DFT results

At the rev-vdW-DF2 level, Nb2TiN3 in No. 187 shows a D(E) averaged from about 0.2 eV below to about 0.2 eV above EF of 0.415 states/eV per atom. According to PBEsol, O_i× in Ag2LaO4 in No. 88 (28-atom cell) has a D(E) averaged from about 0.4 eV below to about 0.4 eV above EF of 0.410 states/eV per atom. At the HSE06 level, V_Al× (10-fold site) in Al8Cu3Ag2 in No. 65 (26-atom cell, from the pure elements) (remark: doubtful: it includes the strain energy of another functional's geometry) shows an E_form of 1.25 eV. At the MACE-MPA-0 (machine-learned potential) level, SrSc2S3O in Cmc21 shows a bulk modulus B0 of 64 GPa. At the PET-OMat-S (machine-learned potential) level, Lu_Y (15-fold site) in Sn3Y5 in No. 193 (1 in 20) shows a substitution energy of 0.24 eV. According to HSE12, Be substituting for Pt (site 2 of 2) in D024 TiPt3 in P63/mmc (1 in 24) has a D(E) averaged from about 0.4 eV below to about 0.4 eV above EF of 0.251 states/eV per atom. According to r²SCAN, Sn2ZrHfS8 in No. 119 has a theoretical max. energy gap near EF of 1.302 eV and a theoretical ε(lowest unoccupied) − ε(highest occupied) of 1.302 eV. At the MS-B86bl level, the (101) BiSc2O2 surface in No. 139 (7.0 Å film) (remark: doubtful: it includes the strain energy of another functional's geometry) shows a surface energy γ of 0.86 J/m^2. At the r²SCAN level, La2Sr in No. 164 shows a formation energy from the elements of 0.09 eV/atom. At the r²SCAN+D3(BJ) level, Te_Se (site 1 of 3) in alpha-As2Se3 (1 in 24) shows a lattice parameter along the a axis of 4.356 angstrom, a b-axis lattice constant of 10.05 angstrom, a c of 12.81 angstrom, a ⟨d⟩ from the doped site to its 2 NNs of 2.606 angstrom and a relative change in mean atomic volume of 1.146 %. At the r²SCAN level, Pa_U in AgUBa3S6 in No. 167 (1 in 4) shows a net spin magnetic moment per cell of 3 Bohr magnetons and a highest spin magnetic moment among all atomic sites of 1.165 Bohr magnetons. At the PBEsol level, AlGa3InP5 in No. 8 shows a longitudinal wave speed cL in a polycrystal of 5.992 km s⁻¹, a polycrystalline transverse sound velocity of 3.411 km s⁻¹ and an elastic-constant Debye temperature TD of 408.1 K. At the PBEsol level, the (001) Ir6TiMg5 surface in No. 71 (6.5 Å film) shows a work function of 4.40 eV. According to PBEsol, Mg_i× in W4Zn3MgO16 in No. 3 (24-atom cell, from the pure elements) (remark: doubtful) has an E_form of 0.26 eV. At the TPSS level, the (001) TlKCl4 surface in No. 88 (11.3 Å film) shows a conduction band minimum below the vacuum level of 4.85 eV. At the r²SCAN level, AgCuNi12Ir2 in No. 65 shows a density of 11.28 g/cm³, an average nearest-neighbor distance ⟨dNN⟩ of 2.461 angstrom, a lattice parameter along the a axis of 7.051 angstrom, a b-axis lattice constant of 10.20 angstrom, a c of 5.160 angstrom and a mean interatomic distance between copper and its 12 nearest neighbouring atoms of 2.538 angstrom.